{"formula": "AgCaNi", "sg": "No. 74", "xc": "DFT-r2SCAN", "E_f [eV per atom]": -0.11}
{"formula": "Ba2F6Pb", "sg": "No. 71", "case": "-0.8% equibiaxial strain in (010)", "xc": "optB88-vdW", "E_strain [meV atom⁻¹]": 0.784, "average in-plane stress (tensile positive) [GPa]": -0.834}
{"formula": "SSeTi", "sg": "No. 186", "case": "using the SnSSe cell parameters", "xc": "rVV10", "lowest zone-center optical phonon frequency (negative if imaginary) [cm-1]": -61.74}
{"formula": "CdHg2Se5Zn2", "sg": "No. 160", "case": "+3.6% equibiaxial strain in (0001)", "xc": "Stillinger-Weber (force field)", "E_strain [meV atom⁻¹]": 22.35, "average in-plane stress (tensile positive) [GPa]": 3.760}
{"formula": "AuLaPdY", "sg": "No. 216", "case": "using the LaYIrPd cell parameters", "xc": "DFT-PBEsol", "electronic density of states near the Fermi level (within about 0.2 eV) [states/eV per atom]": 0.792, "⟨v_F⟩ [10⁵ m/s]": 4.545, "Drude plasma energy ħω_p averaged over directions [eV]": 5.303, "direction-averaged ρλ [10⁻¹⁶ Ω m²]": 9.313}
{"formula": "Al3GaN3P", "sg": "No. 38", "case": "at 1.5 gigapascals", "xc": "DFT-HSE06", "theoretical E_g (direct) [eV]": 0.396}
{"formula": "ordered Mg0.75Zn0.25S", "sg": "No. 215", "xc": "DFT-r2SCAN", "E_f [eV per atom]": -1.49}
{"formula": "AlGa2N4Sc", "sg": "No. 82", "xc": "MACE-MPA-0 (machine-learned potential)", "lowest zone-center optical phonon frequency (negative if imaginary) [cm-1]": 189.2}
{"formula": "ordered Sn0.5Ge1.5O3", "sg": "No. 146", "case": "at 1.5 gigapascals", "xc": "rVV10", "lowest zone-center optical phonon frequency (negative if imaginary) [cm-1]": 123.3}
{"formula": "AuZn2AlTe4", "sg": "I-42m", "xc": "DFT-r2SCAN", "electron band mass [m0]": 0.10}
{"formula": "InPd2W", "sg": "No. 123", "xc": "OFR2", "electronic density of states near the Fermi level (within about 0.2 eV) [states/eV per atom]": 0.620}
{"formula": "C2Nb2Ta", "sg": "No. 71", "case": "using the ZrNb2C2 cell parameters", "xc": "DFT-PBEsol", "electronic density of states near the Fermi level (within about 0.2 eV) [states/eV per atom]": 0.463, "Drude plasma energy ħω_p averaged over directions [eV]": 4.306, "direction-averaged ρλ [10⁻¹⁶ Ω m²]": 13.49}
{"formula": "InMg4Pd2Sr", "sg": "No. 71", "xc": "DFT-r2SCAN", "electronic density of states near the Fermi level (within about 0.4 eV) [states/eV per atom]": 0.465, "Γ-point frequency of the computational cell's topmost phonon branch [cm-1]": 280.9}
{"formula": "CuSe2Y", "sg": "No. 156", "xc": "DFT (LDA)", "E_f [eV per atom]": -1.24}
{"formula": "Al2PtRh", "sg": "No. 139", "xc": "PBEsol+DMFT", "largest persistent d-electron local moment in the paramagnet [μ_B]": 0.000, "maximum instantaneous local moment of a d shell [μ_B]": 1.108, "QP mass enhancement": 1.037}
{"formula": "TiZr3Mo2C3", "sg": "P3m1", "xc": "DFT-r2SCAN", "theoretical density [g/cm3]": 6.840, "average nearest-neighbour interatomic distance [Å]": 2.202, "unit-cell edge length a [Å]": 3.183, "length of lattice vector c [Å]": 15.20, "average distance from the Zr site to its 3 nearest neighbors [Å]": 2.274}